First-principles data

thermal (plasma-free) ALD of Mo on Mo(321), Mo(CO)6 + CH3OH chemistry, doses: 10 Pa for 2 s then 100 Pa for 10 s, with 5 s purges by a mean-field microkinetic model on RPBE//rev-vdW-DF2 (worse than guessing on published processes) (remark: this model missed its lab check; every site acts as a step edge in the model; the model has no sink for the precursor's carbon, so any that stays limits growth; saturation is unsure, as dense layers rebuild the surface; unlimited, CVD-like growth from an endless supply of gas, with solid C favoured; the precursor alone deposits more if its residues can form a compound) => net areal density of Mo atoms added per cycle at 100 °C 0.86 atoms/nm², net areal density of Mo atoms added per cycle at 200 °C 5.3 atoms/nm²
thermal ALD of MoSi2 on Si-terminated tetragonal MoSi2(112) using MoOCl4, SiH4 and H2 in sequence, doses: 10 Pa for 2 s then 100 Pa for 10 s then 100 Pa for 10 s, with 5 s purges by a mean-field microkinetic model on r²SCAN+rVV10//rev-vdW-DF2 (worse than guessing on published processes) (remark: this model missed its lab check; some by-products' volatility is assumed; saturation is unsure, as dense layers rebuild the surface; no growth of MoSi2, with solid SiO2 favoured; that may be false, as this functional puts deposition too far uphill) => net areal density of Mo atoms added per cycle at 400 °C 0.00 atoms/nm², net areal density of Si atoms added per cycle at 400 °C 0.00 atoms/nm²
Mo3Si-on-Mo3Si(110) thermal ALD (Si-terminated starting surface, MoI4 pulse, then SiHCl3 pulse, then H2 pulse), doses: 10 Pa for 2 s then 100 Pa for 10 s then 100 Pa for 10 s, with 5 s purges by a mean-field microkinetic model on optB88-vdW//rev-vdW-DF2 (worse than guessing on published processes) (remark: this model missed its lab check; growth from the precursor alone may be false; unlimited, CVD-like growth from an endless supply of gas, off the film's composition, with solid MoI2 favoured) => net areal density of Mo atoms added per cycle at 300 °C 130 atoms/nm², net areal density of Si atoms added per cycle at 300 °C 10 atoms/nm², net areal density of Mo atoms added per cycle at 400 °C 3200 atoms/nm², net areal density of Si atoms added per cycle at 400 °C 74 atoms/nm²